We ran HISS on anti-ReO3 Cu₃N (+1.5% biaxial strain parallel to (001)) and found that its calculated E_gap is 1.34 eV. As measured, unstrained Cu3N (anti-ReO3, Pm-3m) has an optical gap of 1.92 eV (UV-vis absorption).